Relaxed structures from a DFT study of a free-standing 1.18 nm thick (001) film of W2N (I41/amd); 18 atomic layers, both faces W-terminated and cut 0.14 Å above the next N layer

They can include metastable forms, forms that only their symmetry keeps from distorting, and reference structures, such as a clean host or a free molecule. Many lattices were held, and may come from another functional.

A film (6 N and 12 W atoms), relaxed in PBEsol:
18
Lattice="4.2964 0 0 0 4.2964 0 0 0 25.1" pbc="T T F"
N 0 0 7.432
W 2.148 0 7.66
W 0 2.148 7.754
W 2.148 2.148 9.399
W 0 0 9.596
N 2.148 0 9.676
W 0 2.148 11.438
N 2.148 2.148 11.549
W 2.148 0 11.759
W 0 0 13.341
N 0 2.148 13.551
W 2.148 2.148 13.662
N 0 0 15.424
W 2.148 0 15.504
W 0 2.148 15.701
W 2.148 2.148 17.346
W 0 0 17.44
N 2.148 0 17.668

A film (6 N and 12 W atoms), relaxed in r2SCAN:
18
Lattice="4.2964 0 0 0 4.2964 0 0 0 25.1" pbc="T T F"
N 0 0 7.341
W 2.148 0 7.595
W 0 2.148 7.691
W 2.148 2.148 9.309
W 0 0 9.535
N 2.148 0 9.639
W 0 2.148 11.486
N 2.148 2.148 11.474
W 2.148 0 11.753
W 0 0 13.347
N 0 2.148 13.626
W 2.148 2.148 13.614
N 0 0 15.461
W 2.148 0 15.565
W 0 2.148 15.791
W 2.148 2.148 17.409
W 0 0 17.505
N 2.148 0 17.759
